Simulation summary

According to r²SCAN molecular dynamics, the recoil ejection of F from the surface of initially bare cubic TaN(100), then modified (added F: 2.6 per nm²) (kick along the outward normal to the F atom, which has 1 F-Ta bond to the surface and is outermost, 0.77 nm² cell at 0 K) (remark: not checked against measurements; the fragment may still share charge with the slab where its flight was stopped) has an estimated outward translational energy of the desorbed F atom after a recoil of 6.326 eV of 0.22 eV.
According to r²SCAN molecular dynamics, the recoil ejection of F from the surface of F/Al(100) at a coverage of 9.4 atoms/nm² (kick along the outward normal to the F atom, which has 1 F-Al bond to the surface and is outermost, 1.27 nm² cell at 0 K) (remark: not checked against measurements) has an estimated outward translational energy of the desorbed F atom after a recoil of 8.417 eV of 0.15 eV and an estimated outward translational energy of the desorbed F atom after a recoil of 10.33 eV of 2.47 eV.